First-principles data

1. tetragonal O6 Pb1 Sr1 Ti2 (space group I4̄2m, No. 121), +1% biaxial strain parallel to (001): BLYP (remark: doubtful) hole conductivity effective mass (directional harmonic mean) 1.617 m_e
2. MnCo3PtNi3 (space group P-4m2): vdW-DF-cx net magnetic moment μ 1.14 Bohr magnetons per atom
3. HfZrP2F2, sheet: PBE (remark: doubtful) me* 0.51 m_e
4. monoclinic Al3 Cu1 (space group C2/m, No. 12), uniaxial strain ∥ [100]: +2.4%, transverse dimensions constant: PBEsol lowest optical-branch frequency at the BZ center (negative for an imaginary mode) 87.35 1/cm